{"formula": "Cs3 F6 V1", "sg": "R-3m", "xc": "r²SCAN+U shifted to the HSE06 gap", "photon energy at which the direct absorption coefficient reaches 1 μm⁻¹ [eV]": 6.87, "computed energy difference ΔE (absorption onset minus band gap) [eV]": 3.15, "photon energy at which the direct absorption coefficient reaches 10 μm⁻¹ [eV]": 7.69, "α at 589 nm (direct transitions only) [per μm]": 0.00, "ideal solar conversion efficiency of a 0.5 micron thick PV cell without phonon-assisted absorption [%]": 0.1}
{"formula": "Tl3AtF2", "sg": "P21/m", "xc": "r²SCAN shifted to the HSE06 gap with spin–orbit coupling", "computed energy difference ΔE (absorption onset minus band gap) [eV]": 0.29, "photon energy at which the direct absorption coefficient reaches 10 μm⁻¹ [eV]": 2.56, "α at 589 nm (direct transitions only) [per μm]": 0.00, "ideal solar conversion efficiency of a 0.5 micron thick PV cell without phonon-assisted absorption [%]": 14.0}
{"formula": "Al16 Hf6 Pt7", "sg": "Fm-3m", "xc": "DFT-r2SCAN", "density of states at the Fermi level with spin-orbit coupling [per eV per atom]": 0.25, "cohesive energy with SOC [eV/atom]": 5.42}
{"formula": "Ag3 Ba1 Ga1", "sg": "Imma", "xc": "DFT-r2SCAN", "Drude plasma energy ħΩ_p [eV]": 3.30, "root-mean-square Fermi velocity [×10⁵ m/s]": 5.43, "electrical resistivity times electron MFP [×10⁻¹⁶ Ω m²]": 25.8, "ħω_p,min [eV]": 3.24, "largest principal value of ω_p [eV]": 3.40, "figure of merit ρλ along the optimal transport axis [×10⁻¹⁶ Ω m²]": 23.4}
{"formula": "Ba2 Si1", "sg": "P-62m", "xc": "DFT-r2SCAN", "absorption cross section per particle volume (C_abs/V) for a small sphere immersed in water, 400 to 700 nm [μm²/μm³]": 17, "absorption cross section per particle volume (C_abs/V) for a small sphere immersed in water, 700 to 1350 nm [μm²/μm³]": 3.6}
{"formula": "Au3 La2 Mg1 Sn4", "sg": "P-4m2", "xc": "DFT-r2SCAN", "⟨q_Bader⟩(La) [e]": 1.58, "⟨q_Bader⟩(Mg) [e]": 1.54, "⟨q_Bader⟩(Au) [e]": -1.20, "⟨q_Bader⟩(Sn) [e]": -0.28}
{"formula": "Mg3Ni3PtO8", "sg": "R-3m", "xc": "DFT-HSE06", "computed bandgap energy [eV]": 4.2}
{"formula": "Y1 Zr5", "sg": "Amm2", "xc": "DFT-r2SCAN", "average Bader volume of Y [Å³]": 19.1, "average Bader volume of Zr [Å³]": 25.8}
{"formula": "C28H24Co2N6O12", "sg": "P-1", "xc": "r²SCAN+rVV10", "formation energy per atom [eV/atom]": -0.4}
{"formula": "KBi3O4Cl2", "sg": "Cmcm", "xc": "DFT-r2SCAN", "average Bader volume of K [Å³]": 17.9, "average Bader volume of Bi [Å³]": 20.7, "average Bader volume of O [Å³]": 13.9, "average Bader volume of Cl [Å³]": 30.7}
{"formula": "Ca5 N2 Sn3 Sr2", "sg": "Cmmm", "xc": "DFT-r2SCAN", "C44 [GPa]": 33.5, "C55 [GPa]": 36.8, "C66 [GPa]": 49.0}
{"formula": "Ag1 Rh1 S2", "sg": "R-3m", "xc": "DFT-r2SCAN", "C11 [GPa]": 139, "C12 [GPa]": 56.0, "C13 [GPa]": 70.9, "C33 [GPa]": 253, "C44 [GPa]": 8.6, "C14 [GPa]": -0.7}